Calculated properties

## gaseous Mn(HCOO)Cp
ωB97X-D3(BJ) results
μ_tot: 0.43 D

## gaseous MoO(N(SiH3)2)(acac)2(OH), acac: acetylacetonate
ωB97X-D3(BJ) results
μ_tot: 7.04 D

## gaseous NbH2Cp2Cl
ωB97X-D3(BJ) results
μ_tot: 5.44 D

## gaseous RuHBr(CO)3
ωB97X-D3(BJ) results
μ_tot: 3.07 D

## gaseous SiF3NHC(CH3)3
ωB97X-D3(BJ) results
μ_tot: 3.30 D

## gaseous In(C4H10NO)(tBu)2 (C4H10NO has SMILES CNCCC[O-]), from the crystal with space group Pbcn, 8 formula units per primitive cell, hypothetical packing copied from the Ga analogue
rev-vdW-DF2 results
total dipole moment μ_tot: 4.43 D
In-O bond length (avg.): 2.082 Å
In-C bond length (avg.): 2.226 Å
In-N bond length (avg.): 2.409 Å

## gaseous NbH(NH2)Cp(CO)3
ωB97X-D3(BJ) results
μ_tot: 2.44 D

## gaseous ZnBr2, from the crystal with space group I41/acd, 16 formula units per primitive cell
rev-vdW-DF2 results
total dipole moment μ_tot: 0.00 D
lowest harmonic vibrational frequency: 81 1/cm

## gaseous Ru(CH3C(O)O)Cp
ωB97X-D3(BJ) results
μ_tot: 0.62 D

## gaseous IrH(GeH3)(acac)(CO), acac: acetylacetonate
ωB97X-D3(BJ) results
μ_tot: 4.21 D

## gaseous Mn(CF3)(CO)5, name: pentacarbonyl(trifluoromethyl)manganese
ωB97M-V without VV10//ωB97X-D3(BJ) results
μ_tot: 3.74 D

## gaseous La(C11H20NO2)3 (C11H20NO2 has SMILES COCCN=C(C)C=C([O-])C(C)(C)C), from the crystal with space group P21/c, 4 formula units per primitive cell, hypothetical packing copied from the Gd analogue
rev-vdW-DF2 results
total dipole moment μ_tot: 4.28 D
La-O bond length (avg.): 2.515 Å
La-N bond length (avg.): 2.741 Å

## gaseous Fe2(C9H20N3)2(hmds)2 (C9H20N3 has SMILES CCN(CC)C(=[N-])N(CC)CC), from the crystal with space group P-1, 2 formula units per primitive cell
rev-vdW-DF2 results
remark: the crystal's bond lengths may be wrong, to judge by measurements
total dipole moment μ_tot: 0.01 D
Fe-N bond length (avg.): 1.909 Å
mean bridged Fe···Fe interatomic distance: 2.442 Å

## gaseous Ru(SiHCl2)F4
ωB97X-D3(BJ) results
remark: a species has a lower, rearranged form
μ_tot: 2.52 D

## gaseous MoH(BH2NC(CH3)3)((CH3)3CN)Cl2
ωB97X-D3(BJ) results
remark: a species has a lower, rearranged form
μ_tot: 4.75 D

## gaseous Ir(OOH)Cl2
ωB97X-D3(BJ) results
remark: a ground state's spin is unsure
μ_tot: 3.68 D